First-principles data

According to DFT-HSE06, CoSn4 (Ccce) (on the lattice of AuSn4) has a calculated VBM–CBM gap of 0.00 eV. According to DFT-PBEsol, rhombohedral zirconium carbide (Zr4C3) (R-3m) has an incompressibility of 164 GPa. According to PET-OMat-S (machine-learned potential), monoclinic palladium silver fluoride (PdAgF4) (C2/m) has an atomic volume of 15.3 A^3/atom. According to optB86b-vdW, monoclinic PbHg2SeTe2 (Cm) has a calculated VBM–CBM gap of 0.52 eV. At the DFT-PBEsol level, rhombohedral strontium lead chloride (SrPbCl6) (R-3) shows an E_form of -1.32 eV per atom. At the GW (G₀W₀@HSE06) level, ZrPtS4 (P2/m) (+1% uniaxial strain along [001], other dimensions held) shows a calculated VBM–CBM gap of 1.85 eV. At the DFT-PBEsol level, rhombohedral hafnium zirconium titanium oxide (Hf2Zr2TiO10) (R3m) shows an electron band mass of 3.03 m₀. At the DFT-r2SCAN level, tetragonal Nb-Mn-Ni compound NbMnNi2 (I4/mmm) (spins 120° spiral) shows a mean density of states in a window of roughly ±0.4 eV centred on E_F of 0.732 states/eV per atom and a highest spin magnetic moment among all atomic sites of 3.030 μ_B. According to rigid-ion Morse (force field), BaCaTi2O6 (Amm2) (+1.5% biaxial strain in the (010) plane) (remark: doubtful) has a total energy per atom referenced to zero strain of 5.766 meV atom⁻¹ and a mean in-plane stress (negative in compression) of 4.978 GPa. According to N12, monoclinic barium strontium thallium telluride (BaSrTl4Te4) (P2/m) has an orientationally averaged effective hole mass (harmonic average) of 0.332 m₀. At the DFT-r2SCAN level, tetragonal Fe-Ni-Ga-Sn compound Fe4Ni2GaSn (P-4m2) shows a mean density of states in a window of roughly ±0.2 eV centred on E_F of 0.413 states/eV per atom, a spin polarization P close to the Fermi level of -17.53 % and a highest spin magnetic moment among all atomic sites of 2.890 μ_B. At the MACE-MPA-0 (machine-learned potential) level, Ta2Nb2VC5 (R3m) shows an atomic volume of 10.9 A^3/atom. According to HSEsol, D019 Ni3In has a magnetization M of 0.41 Bohr magnetons per atom. At the HISS+SOC level, Zr2PtRu3Si4 (P-4m2) shows an atomic volume of 15.3 A^3/atom. According to DFT-HSE06, tetragonal Ti-Ru-Pt-Al compound TiRuPtAl (I-4m2) has an E_form of -1.11 eV per atom. According to DFT-HSE06, monoclinic InB3N4 (Cm) has a calculated minimum direct energy gap of 1.879 eV.